r2SCAN predicts that Fe<sub>4</sub>RuIr<sub>5</sub> (P4/mmm, #123) has an intraband plasma frequency of 4.15 eV, an rms band velocity at the Fermi level of 3.83 ×10⁵ m/s, a ρλ of 11.9 ×10⁻¹⁶ Ω m², a lowest plasma frequency ω<sub>p</sub> of 2.75 eV, a maximum plasma frequency of 4.69 eV and a ρ × λ (best axis) of 9.56 ×10⁻¹⁶ Ω m².

r2SCAN gives EuPdP (P6<sub>3</sub>/mmc, #194) an intraband plasma frequency of 3.73 eV, an rms band velocity at the Fermi level of 2.85 ×10⁵ m/s, a ρλ of 14.7 ×10⁻¹⁶ Ω m², a lowest plasma frequency ω<sub>p</sub> of 1.51 eV, a maximum plasma frequency of 4.44 eV and a ρ × λ (best axis) of 11.3 ×10⁻¹⁶ Ω m².

r2SCAN predicts that SrPdCuSb<sub>2</sub> (I-4m2, #119) has an intraband plasma frequency of 4.24 eV, an rms band velocity at the Fermi level of 7.96 ×10⁵ m/s, a ρλ of 22.2 ×10⁻¹⁶ Ω m², a lowest plasma frequency ω<sub>p</sub> of 4.07 eV, a maximum plasma frequency of 4.32 eV and a ρ × λ (best axis) of 21.7 ×10⁻¹⁶ Ω m².

r2SCAN gives La<sub>4</sub>Ni<sub>2</sub>In<sub>3</sub> (P2/m, #10) an intraband plasma frequency of 2.72 eV, an rms band velocity at the Fermi level of 3.15 ×10⁵ m/s, a ρλ of 23.2 ×10⁻¹⁶ Ω m², a lowest plasma frequency ω<sub>p</sub> of 1.99 eV, a maximum plasma frequency of 3.39 eV and a ρ × λ (best axis) of 16.6 ×10⁻¹⁶ Ω m².

r2SCAN predicts that PaCo<sub>2</sub>Ir (P4/mmm, #123) has an intraband plasma frequency of 5.06 eV, an rms band velocity at the Fermi level of 5.30 ×10⁵ m/s, a ρλ of 11.6 ×10⁻¹⁶ Ω m², a lowest plasma frequency ω<sub>p</sub> of 5.00 eV, a maximum plasma frequency of 5.10 eV and a ρ × λ (best axis) of 11.2 ×10⁻¹⁶ Ω m².

r2SCAN gives Sc3Pt4Al7 (C2/m) an intraband plasma frequency of 3.68 eV, an rms band velocity at the Fermi level of 4.50 ×10⁵ m/s, a ρλ of 17.4 ×10⁻¹⁶ Ω m², a lowest plasma frequency ω<sub>p</sub> of 2.40 eV, a maximum plasma frequency of 4.88 eV and a ρ × λ (best axis) of 10.2 ×10⁻¹⁶ Ω m².

r2SCAN predicts that Y<sub>6</sub>Ni<sub>2</sub>Ge (Immm, #71) has an intraband plasma frequency of 1.65 eV, an rms band velocity at the Fermi level of 1.65 ×10⁵ m/s, a ρλ of 33.8 ×10⁻¹⁶ Ω m², a lowest plasma frequency ω<sub>p</sub> of 1.59 eV, a maximum plasma frequency of 1.68 eV and a ρ × λ (best axis) of 33.1 ×10⁻¹⁶ Ω m².

r2SCAN predicts that Ni<sub>3</sub>MoTe<sub>4</sub> (P-43m, #215) has an intraband plasma frequency of 1.89 eV, an rms band velocity at the Fermi level of 2.22 ×10⁵ m/s, a ρλ of 34.0 ×10⁻¹⁶ Ω m² and a spin polarization of the current of -21 %.